Computed values

formula; space group; system; experiment; method; result
monoclinic Be24HfMn intermetallic; C2/m; Zn_Be (site 5 of 10), substitution level 1/24; -; PBE; "lattice constant a 8.505 Å; lattice constant b 7.403 Å; lattice constant c 8.427 Å; mean distance from the doped site to its 14 nearest neighbours 2.460 Å; change in volume per atom 2.842 %"
HfTiSi2; P21/m; Al substituting for Si (next to 4 Hf, 2 Si and 3 Ti), 6.25% Al; -; PBE; "lattice constant a 5.163 Å; lattice constant b 3.718 Å; lattice constant c 6.767 Å; mean distance from the doped site to its 9 nearest neighbours 2.682 Å; change in volume per atom 0.775 %"
BiPd; P63/mmc; -; a = 4.23, c = 5.69 Å (sobolevskite), density = 11.88 g/cm³ (sobolevskite, X-ray density); PBEsol; "lattice constant a 4.263 Å; lattice constant c 5.617 Å; density 11.85 g/cm³; mean distance to the nearest neighbour 2.821 Å; shortest distance between two atoms 2.808 Å"
kieserite-type MgH2SeO5; -; -; -; PBE; "lattice constant a 6.994 Å; lattice constant b 8.297 Å; lattice constant c 7.755 Å"
cubic thorium scandium arsenide ThSc3As4; Pm-3m; -; -; r2SCAN; lattice constant a 5.680 Å
tetragonal K2Na2OCl2; I4/mmm; -; -; r2SCAN; "lattice constant a 5.170 Å; lattice constant c 13.76 Å; density 1.906 g/cm³; mean distance to the nearest neighbour 2.428 Å; mean distance from Cl to its nearest neighbour 2.634 Å"
cubic titanium; Fm-3m; -; "Ti (P63/mmc): density = 4.5 g/cm³ (wire); Ti (fcc, Fm-3m): a = 4.02 Å (film, nanostructure, nanocrystalline, initial growth stage, ion-beam sputtered)"; PBEsol; "lattice constant a 4.057 Å; density 4.763 g/cm³; mean distance to the nearest neighbour 2.868 Å; shortest distance between two atoms 2.868 Å"
BiSbSTe2; -; Sn substituting for Bi in a sheet, 1 in 4; -; PBE; "lattice constant a 4.223 Å; lattice constant b 7.339 Å; height between the outermost atoms 6.960 Å; mean distance from the doped site to its 6 nearest neighbours 2.946 Å; change in area per atom -0.277 %"
cubic ruthenium ditelluride; Pa-3; In_Ru, doped with 25% indium; -; r2SCAN; "lattice constant a 6.634 Å; mean distance from the doped site to its 6 nearest neighbours 2.979 Å; change in volume per atom 9.332 %"
tetragonal strontium titanate; P4mm; -; SrTiO3 (Pm-3m): density = 5.123 g/cm³ (298 K); PBEsol; "lattice constant a 3.894 Å; lattice constant c 3.903 Å; density 5.147 g/cm³; mean distance to the nearest neighbour 2.082 Å; mean distance from Sr to its 12 nearest neighbours 2.756 Å"
Cd2SSe; R-3m; -; -; PBE; "lattice constant a 3.974 Å; lattice constant c 19.51 Å"
monoclinic niobium tungsten telluride NbW3Te8; Pm; In_Nb, substitution level 1/4; -; PBE+D3(BJ); "lattice constant a 6.372 Å; lattice constant b 3.510 Å; lattice constant c 13.42 Å; mean distance from the doped site to its 8 nearest neighbours 2.963 Å; change in volume per atom 1.299 %"